At the rev-vdW-DF2 on r2SCAN+rVV10 geometries level, one Fe atom on an unsupported 1H-MoS2 monolayer in which a single Mo is replaced with Nb (remark: the same calculation in r2SCAN+rVV10 missed its lab check; the path crosses beside the opening) shows a saddle-point energy for permeation relative to the free atom of -1.01 eV and an energy difference between the penetration transition state and an adatom on the pristine sheet, positive if the transition state is higher of 1.27 eV.
At the RPBE on r2SCAN+rVV10 geometries level, one yttrium atom on free-standing graphene with a single carbon vacancy whose 3 rim atoms are replaced by nitrogen (remark: the same calculation in r2SCAN+rVV10 missed its lab check; the highest hop lies on one face, not in the crossing) shows a saddle-point energy for permeation relative to the free atom of -2.32 eV and an energy difference between the penetration transition state and an adatom on the pristine sheet, positive if the transition state is higher of -1.37 eV.
At the r2SCAN+rVV10 level, one niobium atom on an unsupported, defect-free monolayer of 1H-WSe2 (remark: this method missed its lab check) shows a saddle-point energy for permeation relative to the free atom of -0.84 eV and a ΔETS for passing through the sheet (ref. bulk Nb) of 5.92 eV.
According to r2SCAN+rVV10, Ta adatom on a free-standing 1H-MoS2 monolayer containing a single top-layer S vacancy (remark: this method missed its lab check) has a saddle-point energy for permeation relative to the free atom of -2.70 eV, a ΔETS for passing through the sheet (ref. bulk Ta) of 5.61 eV and an energy difference between the penetration transition state and an adatom on the pristine sheet, positive if the transition state is higher of 0.42 eV.